Calculated properties

[PBEsol] TaTiCN (Pmn21): density of electronic states g(E) within roughly 0.2 eV on either side of the Fermi level = 0.277 states/eV per atom, shear modulus (VRH average) = 158.5 GPa, VRH-averaged elastic modulus E = 405.7 GPa, ν_H = 0.280, polycrystalline P-wave velocity = 7.064 km s⁻¹, shear sound speed (polycrystalline) = 3.907 km s⁻¹
[PET-OMat-S+D3(BJ) (machine-learned potential)] Li2YAlSeS3 (Pm): mean atomic volume = 18.1 A^3/atom
[HSE06] BaSrAuGa (R3m): lowest ω_opt(Γ) (< 0 if imaginary) = 59.61 cm-1
[HSE06] ordered Hg0.75Zn0.25Se0.5Te0.5 (Amm2), on the lattice of Cd3ZnSe2Te2: calculated smallest direct gap = 0.237 eV